First-principles data

When C<sub>8</sub>H<sub>6</sub>N<sub>2</sub>O<sub>2</sub>Se<sub>4</sub> in P-1 (at 1.5 GPa) is calculated with r²SCAN+D3(BJ), the hole effective mass (harmonic mean over directions) is 0.337 mₑ.